When [Pb(SO4)(OH)(H2O)]- (solvent: water) (distorted trigonal pyramidal, singlet, ligand bound by 1 sulfuryl O; ligand, in any protonation state: sulfate) is calculated with ωB97M-V/SMD//B3LYP-D4 with no outer waters, the Wiberg bond order from Pb to the ligand's sulfuryl O is 0.36, the Wiberg bond index (WBI) between Pb and the hydroxo ligand is 0.62 and the Pb–O(H2O) WBI is 0.25.